Computed values

reactant complex of the gas-phase abstraction ScCp2Cl + SiCl3 → ScCp2 + SiCl4, multiplicity: doublet / ωB97X-D3(BJ) / ΔS(298 K, 1 bar) relative to separated reactants -190.3 J/(mol K) / length of the extra scandium-chlorine bond connecting the two reaction partners 2.67 angstrom / bond order (Mayer) of the additional Sc···Cl bonding interaction between the reactants 0.41 / total Hirshfeld charge of the reactant 1 fragment 0.03 e / summed atomic spin populations Σρ_spin of the reactant 1 fragment 0.20
entrance-channel complex of the gas-phase SiHI$_2$CH$_3$ + Al(CH$_3$)$_3$ → SiI$_2$(CH$_3$)$_2$ + AlH(CH$_3$)$_2$ exchange reaction, total electron spin 0 / ωB97X-D3(BJ) / ΔS(298 K, 1 bar) relative to separated reactants -167.2 J/(mol K) / length of the extra iodine-aluminum bond connecting the two reaction partners 2.90 angstrom / bond order (Mayer) of the additional I···Al bonding interaction between the reactants 0.27 / total Hirshfeld charge of the reactant 1 fragment 0.23 e
reactant complex of the gas-phase oxygen transfer Ru(CO)$_3$ + N$_2$O → RuO(CO)$_3$ + N$_2$, total electron spin 0 / ωB97X-D3(BJ) / ΔS(298 K, 1 bar) relative to separated reactants -147.8 J/(mol K) / length of the extra ruthenium-nitrogen bond connecting the two reaction partners 2.11 angstrom / bond order (Mayer) of the additional Ru···N bonding interaction between the reactants 0.16 / total Hirshfeld charge of the reactant 1 fragment -0.11 e
reactant complex of the gas-phase addition Ta((CH3)3CN)(N(CH3)2)3 + HCl → Ta((CH3)3CNH)(N(CH3)2)3Cl, total electron spin 0 / ωB97X-D3(BJ) / ΔS(298 K, 1 bar) relative to separated reactants -119.2 J/(mol K) / total Hirshfeld charge of the reactant 1 fragment 0.18 e
the reactant complex of the gas-phase ligand exchange RhCl3 + BBr3 → RhBrCl2 + BBr2Cl, singlet / ωB97X-D3(BJ) (remark: a ground state's spin is unsure) / ΔS(298 K, 1 bar) relative to separated reactants -170.6 J/(mol K)
exit-channel complex of the gas-phase protolysis Sb(N(CH$_3$)$_2$)3 + HCOOH ⟶ Sb(N(CH$_3$)$_2$)2(HCOO) + HN(CH$_3$)$_2$, total electron spin 0 / ωB97X-D3(BJ) / ΔS(298 K, 1 bar) relative to separated reactants -152.3 J/(mol K) / total Hirshfeld charge of the reactant 1 fragment 0.18 e
the reactant complex of the gas-phase protolysis RuF5 + (CH3)2NNH2 → Ru(CH3N(CH3)NH)F4 + HF, quartet / ωB97X-D3(BJ) (remark: spin-contaminated) / ΔS(298 K, 1 bar) relative to separated reactants -132.8 J/(mol K) / total Hirshfeld charge of the reactant 1 fragment -0.67 e / summed atomic spin populations Σρ_spin of the reactant 1 fragment 3.98
the reactant complex of the gas-phase abstraction Zn(CH3)2 + O → Zn(CH2)(CH3) + OH, triplet / ωB97X-D3(BJ) (remark: a structure keeps a stray imaginary mode) / ΔS(298 K, 1 bar) relative to separated reactants -94.0 J/(mol K) / length of the extra zinc-oxygen bond connecting the two reaction partners 1.83 angstrom / bond order (Mayer) of the additional Zn···O bonding interaction between the reactants 0.91 / total Hirshfeld charge of the reactant 1 fragment 0.35 e / summed atomic spin populations Σρ_spin of the reactant 1 fragment 0.99